transition-state theory on r²SCAN+rVV10 run on amorphous SiO2 film surface with an areal OH density of 4.1/nm², reaction O-H* + HfCl4 → O-HfCl3* + HCl at a full inhibitor layer of (tert-butyl)(dimethylamino)dimethylsilane (bound by SiMe2(tBu)(NMe2) + H* → SiC6H15* + C2H7N; 2.1 per nm²), surface cell area 1.45 nm², p = 10 Pa (remark: not checked against measurements; one patch of a glass that a learned potential made; the slab has a lower form; with estimated vibrations) finished: log10 of the net rate per site in s⁻¹, ignoring competing reactions (150 °C) = -0.9, log10 of the net rate per site in s⁻¹, ignoring competing reactions (250 °C) = -0.9, log10 of the net rate per site in s⁻¹, ignoring competing reactions (350 °C) = -0.8
transition-state theory on rev-vdW-DF2//r²SCAN+rVV10 run on TiN (100), bare, reaction Mo(CO)6 → Mo(CO)5* + CO* at a full inhibitor layer of butylamine (bound by BuNH2 → C4H10N* + ½ H2; 5.6 per nm²), surface cell area 1.78 nm², p = 10 Pa (remark: not checked against measurements; from a constrained structure, not a true saddle; its electronic state is in doubt; the final products' energy is unknown; with estimated vibrations) finished: log10 of the net rate per site in s⁻¹, ignoring competing reactions (150 °C) = -50.6, log10 of the net rate per site in s⁻¹, ignoring competing reactions (250 °C) = -41.3, log10 of the net rate per site in s⁻¹, ignoring competing reactions (350 °C) = -35.0
transition-state theory on rev-vdW-DF2//r²SCAN+rVV10 run on bare W(110), reaction Si(OH)(OtBu)3 → Si(OtBu)3* + OH* (Si(OH)(OtBu)3 = tris(tert-butoxy)(hydroxy)silane) at a full inhibitor layer of butanethiol (bound by BuSH → C4H9S* + ½ H2; 6.1 per nm²), 1.48 nm² cell, gas at 10 Pa (remark: not checked against measurements; a surface atom is drawn up, over an unknown barrier; from a constrained structure, not a true saddle; its electronic state is in doubt; the final products' energy is unknown; with estimated vibrations) finished: log10 of the net rate per site in s⁻¹, ignoring competing reactions (150 °C) = -117.5, log10 of the net rate per site in s⁻¹, ignoring competing reactions (250 °C) = -95.9, log10 of the net rate per site in s⁻¹, ignoring competing reactions (350 °C) = -81.2
transition-state theory on rev-vdW-DF2//r²SCAN+rVV10 run on clean Cu(111) surface, reaction [C4H10O3P]* + Ru(tmm)(CO)3 → [C4H10O3P]Ru(tmm)(CO)2* + CO (Ru(tmm)(CO)3 = tricarbonyl(trimethylenemethane)ruthenium) at a full inhibitor layer of butylphosphonic acid (bound by BuPO3H2 → PC4H10O3* + ½ H2; 5.4 per nm²), surface cell area 1.48 nm², p = 10 Pa (remark: not checked against measurements; from a constrained structure, not a true saddle; the final products' energy is unknown; with estimated vibrations) finished: log10 of the net rate per site in s⁻¹, ignoring competing reactions (150 °C) = -65.6, log10 of the net rate per site in s⁻¹, ignoring competing reactions (250 °C) = -53.3, log10 of the net rate per site in s⁻¹, ignoring competing reactions (350 °C) = -44.9
transition-state theory on rev-vdW-DF2//r²SCAN+rVV10 run on clean Ru(0001) surface, reaction HfCl4 → HfCl3* + Cl* at a full inhibitor layer of 1,2-ethanedithiol (bound by ethanedithiol → C2H5S2* + ½ H2; 3.2 per nm²), less one molecule per cell,, surface cell area 1.57 nm², p = 10 Pa (remark: not checked against measurements; from a constrained structure, not a true saddle; the product can fall back, so it assumes a further step that takes 1 s; with estimated vibrations) finished: log10 of the net rate per site in s⁻¹, ignoring competing reactions (150 °C) = 1.8, log10 of the net rate per site in s⁻¹, ignoring competing reactions (250 °C) = 1.5, log10 of the net rate per site in s⁻¹, ignoring competing reactions (350 °C) = 1.4
transition-state theory on optB88-vdW//r²SCAN+rVV10 run on amorphous HfO2 film surface with an areal OH density of 6.7/nm², reaction C8H17S* + H2O → OctSH + OH* at a full inhibitor layer of 1-octanethiol (bound by OctSH + OH* → C8H17S* + H2O; 4.2 per nm²), surface cell area 1.19 nm², p = 10 Pa (remark: r2SCAN+rVV10 missed its lab check on layers' densities and losses; one patch of a glass that a learned potential made; the loss may only thin the layer) finished: log10 of the net rate per site in s⁻¹, ignoring competing reactions (150 °C) = -3.2, log10 of the net rate per site in s⁻¹, ignoring competing reactions (250 °C) = 1.2, log10 of the net rate per site in s⁻¹, ignoring competing reactions (350 °C) = 2.5, log10 of the net rate per site in s⁻¹, ignoring competing reactions (450 °C) = 2.4
transition-state theory on optB88-vdW//r²SCAN+rVV10 run on bare CoSi2(111), ending in a Si-Co-Si trilayer, reaction Hf(NMe2)4 → C8H23HfN4* + H* (by C-H scission; Hf(NMe2)4 = tetrakis(dimethylamido)hafnium) at a full inhibitor layer of aniline (bound by aniline → C6H6N* + H*; 3.6 per nm²), 1.10 nm² cell, gas at 10 Pa (remark: not checked against measurements; from a constrained structure, not a true saddle; the final products' energy is unknown; with estimated vibrations) finished: log10 of the net rate per site in s⁻¹, ignoring competing reactions (150 °C) = -45.3, log10 of the net rate per site in s⁻¹, ignoring competing reactions (250 °C) = -38.4, log10 of the net rate per site in s⁻¹, ignoring competing reactions (350 °C) = -33.6
transition-state theory on rev-vdW-DF2//r²SCAN+rVV10 run on clean Mo(110) surface, reaction C5H13O2Si* + H2 → C5H14O2Si + H* at a full inhibitor layer of trimethoxy(propyl)silane (bound by Si(nPr)(OMe)3 → SiC5H13O2* + CH2O* + ½ H2; 2.0 per nm²), surface cell area 1.54 nm², p = 10 Pa (remark: r2SCAN+rVV10 missed its lab check on layers' densities and losses; a lower path may exist; an unconfirmed saddle; the loss may only thin the layer; the saddle may be that of another motion; with estimated vibrations) finished: log10 of the net rate per site in s⁻¹, ignoring competing reactions (150 °C) = -8.9, log10 of the net rate per site in s⁻¹, ignoring competing reactions (250 °C) = -6.4, log10 of the net rate per site in s⁻¹, ignoring competing reactions (350 °C) = -4.8, log10 of the net rate per site in s⁻¹, ignoring competing reactions (450 °C) = -3.5
transition-state theory on rev-vdW-DF2//r²SCAN+rVV10 run on amorphous Si3N4 with 4.3 NH2 and 4.3 NH per nm², reaction N-H* + Ni(dmap)2 → N-Ni(dmap)* + Hdmap (Ni(dmap)2 = bis(1-dimethylamino-2-propoxo)nickel), 2.33 nm² cell, gas at 10 Pa (remark: this method missed its lab check on sticking probabilities; a lower, reacted state exists; a structure isn't fully relaxed; an upper limit; its edge-sharing tetrahedra may be unusually reactive; its electronic state is in doubt; one patch of a glass that a learned potential made; the slab has a lower form) finished: log10 of the net rate per site in s⁻¹, ignoring competing reactions (150 °C) = -3.6, log10 of the net rate per site in s⁻¹, ignoring competing reactions (250 °C) = -3.2, log10 of the net rate per site in s⁻¹, ignoring competing reactions (350 °C) = -2.8, log10 of the net rate per site in s⁻¹, ignoring competing reactions (450 °C) = -2.5
transition-state theory on rev-vdW-DF2//r²SCAN+rVV10 run on amorphous Al2O3 with 7.2 OH per nm², carrying the product of O-H* + RuCpEt(CO)2 → O-RuEt(CO)2* + CpH, reaction RuEt(CO)2* + H2 → RuH(CO)2* + C2H6, surface cell area 1.11 nm², p = 10 Pa (remark: not checked against measurements; a higher saddle may lie on the way; one patch of a glass that a learned potential made; the precursor's own reaction is doubtful; the slab has a lower form) finished: log10 of the net rate per site in s⁻¹, ignoring competing reactions (150 °C) = -5.3, log10 of the net rate per site in s⁻¹, ignoring competing reactions (250 °C) = -3.8, log10 of the net rate per site in s⁻¹, ignoring competing reactions (350 °C) = -2.8, log10 of the net rate per site in s⁻¹, ignoring competing reactions (450 °C) = -2.1